Crystal; Method; Result
singly positively charged ClV defect in cubic SiC with one Sn and one Ge on side sites and another Sn on a back site at a strain of (+2%, +2%, −2%); our DFT code (PBE, 216 sites); "zero-field splitting D 796.5 MHz; isotropic ¹³C hyperfine coupling constant A_iso at C1 79.9 MHz; ¹³C anisotropic hyperfine parameter b (C1 site) 19.4 MHz"
neutral VV center in 3C-SiC with Ge at the side site and Sn at the back site under (+1.5, −2, +1)% strain; VASP (PBE); "zero-field splitting D 1726 MHz; rhombic zero-field splitting parameter E 139 MHz"